- hemimorphite (Zn4Si2O7(OH)2·H2O): r2SCAN+rVV10 net magnetic moment μ 0.0 μ_B/atom
- NaMgCoH4 (space group I4mm, no. 107): r²SCAN net magnetic moment μ 0.0 μ_B/atom